compound	case	functional	remark	Ev of the slab's upper half relative to E_vac [eV]	LUMO level of the upper half of the slab relative to vacuum [eV]
fluorinated bixbyite In2O3(111), with 3.4 bridging F per nm², after adsorbing 1.1 HF per nm²	1.78 nm² cell	r2SCAN+rVV10	a rebuilt layer, which a real surface needn't reach	-7.22	-5.38
AlN(10-10), starting from the clean surface, with 3.2 N per nm² each exchanged for 3 F	surface unit cell of 0.93 nm²	HSE06//r2SCAN+rVV10	-	-10.51	-4.36
initially bare amorphous HfO₂ surface at an adsorbed HF coverage of 15.1 nm⁻²	surface unit cell of 1.20 nm²	r2SCAN+rVV10	a rebuilt layer, which a real surface needn't reach; one patch of a glass that a learned potential made	-7.50	-3.02
reconstructed clean β-Ga₂O₃(010) surface after replacement of 7.3 O atoms per nm² with 2 F each	surface unit cell of 1.37 nm²	r2SCAN+rVV10	a rebuilt layer, which a real surface needn't reach	-8.88	-4.37
otherwise clean, siloxane-terminated (0001) surface of α-quartz SiO₂ at an adsorbed HBr coverage of 4.9 nm⁻²	surface unit cell of 1.44 nm²	HSE06//r2SCAN+rVV10	a rebuilt layer, which a real surface needn't reach	-8.34	-1.32
silicon (110) surface, fully hydrogen-terminated with one H per top Si atom, after adsorbing 0.8 HCl per nm²	surface unit cell of 1.25 nm²	r2SCAN+rVV10	a rebuilt layer, which a real surface needn't reach; this method missed its lab check on level shifts	-5.05	-3.79
F-substituted hydroxylated α-Al₂O₃(0001), initially 15.3 bridging OH per nm², with 0.7 per nm² of them replaced by F	surface unit cell of 1.37 nm²	HSE06//r2SCAN+rVV10	-	-6.65	-0.64
beta-Si₃N₄(0001) initially bearing 6.0 × 10¹⁴ F/cm² and 6.0 × 10¹⁴ NH/cm², with one N replaced by 3 F at each of 4.0 × 10¹⁴ sites/cm²	surface unit cell of 1.50 nm²	HSE06//r2SCAN+rVV10	a rebuilt layer, which a real surface needn't reach	-8.24	-1.77
hydroxylated monoclinic ZrO2(-111), with 4.5 bridging OH per nm²	1.33 nm² cell	HSE06//r2SCAN+rVV10	-	-7.20	-1.72
pristine rutile TiO₂(110) after adsorption of 7.8 HBr/nm²	surface unit cell of 1.15 nm²	HSE06//r2SCAN+rVV10	sensitive to the slab's thickness	-8.01	-5.87